Computed values

MoMnAs (space group P-43m), [110] axis strained uniaxially by +1.5% | DFT-r2SCAN | V/N: 15 Å3/atom
Pb2Sn3O8 (space group C2/m) | r2SCAN-L | conduction-band effective mass: 0.42 m_0
2H-tantalum diselenide (space group P6_3/mmc), [1-100] axis strained uniaxially by +2.4% | DFT-r2SCAN | DOS within ~0.2 eV of EF: 0.788 states/eV per atom
La4Ag3Au (space group P4/mmm) | WC | DOS within ~0.2 eV of EF: 1.088 states/eV per atom
Zn2Sn2P3Sb (space group C2) | DFT-r2SCAN | calculated energy gap: 0.7 eV
y-yttrium disilicate, -1% (010) biaxial strain | DFT-PBEsol (remark: doubtful) | directional harmonic mean hole mass ⟨1/mh*⟩⁻¹: 3.937 m_0
Mo2VReS8 (space group Imm2) | optB88-vdW | directional harmonic mean hole mass ⟨1/mh*⟩⁻¹: 0.870 m_0
Hf2Pt3 (space group Cmcm) | DFT-r2SCAN | DOS within ~0.2 eV of EF: 0.434 states/eV per atom